Computed values

r2SCAN+rVV10 gives the reaction Si-N + H2 → Si-H + H-N of one molecule with one Si-N bond in amorphous SiBCN with 8 at.% H (Si28B24N54C8H10 model) (at one 1.97 Å bond picked for a low transition state, with the attacked Si bonded to 4 N, and the leaving N to 1 B and 3 Si at angles of 82°, 106° and 126° to the bond, in the product) (remark: the glass is a bond-switching model) a Bader charge of the attacked Si of 3.04 e, a Bader charge of the leaving N of -2.05 e, a Bader charge of the molecule's attacking H of -0.67 e and a Bader charge of the transferred H of 0.44 e.
r2SCAN+rVV10 predicts that a surface Ni atom (bonded to H and 4 Si, and to Si of the adsorbate; 0.1 Å below the adsorbate-free surface's top heavy atom) beside reacted SiH2 (split into SiH (on Ni and Si) and H (on Ni)) on clean NiSi(010) (Pnma setting, b the shortest axis) (surface concentration Γ = 0.89 nm⁻²) (remark: the thin slab distorts; the surface is metastable, as it has a lower form; other products may be lower) has a bond length Ni-H of 1.65 Å, a shortest bond length Ni-Si of 2.28 Å, a longest bond length Ni-Si of 2.73 Å and a bond length Ni-Si (to the adsorbate) of 2.40 Å.
CCSD(T)//PBE0-D3(BJ) predicts that the gas-phase reaction SeMeF → SeMe + F has a bond dissociation enthalpy at 298 K of 329.1 kJ/mol.
r2SCAN+rVV10 gives a full inhibitor layer of 3-hexyne (bound by hexyne + H* → C6H11*) on amorphous WO3 with 4.1 OH per nm² (a model of tungsten's native oxide) (1.46 nm² cell, 2.7 molecules per nm²) (remark: one patch of a glass that a learned potential made) a highest occupied level of the slab (relative to vacuum) of -5.41 eV and a lowest unoccupied level of the slab (relative to vacuum) of -4.17 eV.